Calculated properties

When an Al substitutional on Ge (Al(Ge)) in zinc-blende Ge0.5Si0.5 (F-43m) (modeled as ordered, charge state q = -1) is calculated with PBEsol, the distance from Al to Si (the 4 nearest Si) is 2.42 Å and the stretching force constant between Al and Si (the 4 nearest Si) is 7.4 eV/Å².